First-principles data

formula	space group	theory	remark	alloy formation enthalpy from the I4/mmm parent compounds Hf2N2O and Hf2N2S [meV per atom]
Hf4N4SO	Cmmm	DFT (r2SCAN)	doubtful: the cell and its end members may not have kept one structure	69.61